Calculated properties

Within r2SCAN+SOC, Y₆GeTe₃Se₂ (C2/m, monoclinic) is found to have a DOS near E_F (about ±0.4 eV) of 0.399 states/eV per atom.
An In-for-Ge substitution (site 2 of 2) in MnFe₂Ge₃ (Cmmm, orthorhombic) (1 out of 18) was studied in DFT (PBEsol), where its DOS near E_F (about ±0.4 eV) equals 0.636 states/eV per atom, its spin polarization P close to the Fermi level equals -42.47 %, its net spin magnetic moment per cell equals 28.21 μB and its largest on-site spin moment equals 1.981 μB.